crystal; symmetry; method; result
hexagonal Al2FeTi6; P-62m; DFT-r2SCAN; formation energy -0.2 eV per atom
tetragonal CoNdSb2; P4/nmm; DFT-r2SCAN; "Nd 5d electron count per atom (filled states) 2.3; DOS-weighted average of E − E_F over occupied Nd 5d states -2.62 eV; Co 3d electron count per atom (filled states) 7.9; DOS-weighted average of E − E_F over occupied Co 3d states -1.97 eV; Sb 5s electron count per atom (filled states) 1.6; DOS-weighted average of E − E_F over occupied Sb 5s states -9.70 eV"
tetragonal BCoTa4; P4/mcc; DFT-r2SCAN; "colour parameter L* 80; a* (CIELAB colour) 2; CIELAB b* 2; CIE 1976 a,b chroma 3"
C20H28N6O6S2; P-1; r2SCAN+rVV10; electron band mass 15.00 mₑ